Computed values

CaFeInO4 in Cmcm, orthorhombic was studied in r²SCAN+U, where its field gradient Vzz (Ca) equals 0.94 ×10²¹ V/m², its field gradient's asymmetry (Ca) equals 0.26, its quadrupole coupling size (Ca) equals 0.931 MHz, its highest NQR line (Ca) equals 0.198 MHz, its field gradient Vzz (Fe) equals 4.75 ×10²¹ V/m² and its field gradient's asymmetry (Fe) equals 0.48.
Within r²SCAN+U, GaV2O4 in I41/amd, tetragonal is found to have an electrons per atom (filled shells, O 2p) of 5.0 and a band centre from the Fermi level (filled shells, O 2p) of -5.56 eV.
Within r2SCAN, ErPd2Si2 in I4/mmm, tetragonal is found to have a unscreened plasma energy of free electrons of 5.60 eV, a least unscreened plasma energy over polarisations of 4.78 eV, a lowest plasmon of 16.40 eV, a plasmonic quality −ε1/ε2 at 633 nm of 0.46, a sunlight absorbed by an opaque piece of 39 % and a daylight through a 10 nm film of 42 %.
Within r²SCAN+U shifted to the HSE06 gap, Ce2Ge3O9 in P-1, triclinic is found to have a refractive index at long wavelengths of 1.90, an electronic permittivity of 3.60, a refractive index at 589 nm of 1.92, a birefringence at long wavelengths of 0.048, a birefringence at 589 nm of 0.049 and a Abbe number of 48.
Within r2SCAN, Y5Al2Bi in I4/mcm is found to have a mean Bader basin volume (Y) of 20.6 Å³, a mean Bader basin volume (Al) of 36.3 Å³ and a mean Bader basin volume (Bi) of 44.9 Å³.
Within r²SCAN+rVV10, C6H16Cl2GeP2 in C2/c is found to have a mean electron effective mass of 1.60 electron masses.
The 193Ir Mössbauer spectrum of Hf2Rh5Ir in Pbam was studied in r2SCAN, where its isomer shift against Ir metal (Ir) equals 0.94 mm/s.
Within r2SCAN, Ag8OF6 in R-3, rhombohedral is found to have an interband ε2 (3 eV) of 2.5 and an interband ε2 (5 eV) of 3.0.
Within r²SCAN+rVV10, SbCNS3F6 in P-1, triclinic is found to have a mean Bader charge (Sb) of 3.40 e, a mean Bader charge (C) of 0.65 e, a mean Bader charge (N) of -1.37 e, a mean Bader charge (S) of 0.55 e and a mean Bader charge (F) of -0.72 e.
Zr6Fe2Pt in Immm, orthorhombic was studied in r2SCAN, where its states at Fermi level with spin-orbit coupling equals 0.82 per eV per atom and its cohesive energy with spin-orbit coupling equals 5.55 eV/atom.
Within r2SCAN, YBiO3 in Pnma, orthorhombic is found to have an elastic constant (C11) of 213 GPa, an elastic constant (C12) of 75.1 GPa, an elastic constant (C13) of 83.7 GPa, an elastic constant (C22) of 179 GPa, an elastic constant (C23) of 96.0 GPa and an elastic constant (C33) of 206 GPa.
Within r2SCAN, B2 VMn is found to have an electrons per atom (filled shells, V 3d) of 3.9, a band centre from the Fermi level (filled shells, V 3d) of -1.99 eV, an electrons per atom (filled shells, Mn 3d) of 5.8 and a band centre from the Fermi level (filled shells, Mn 3d) of -2.50 eV.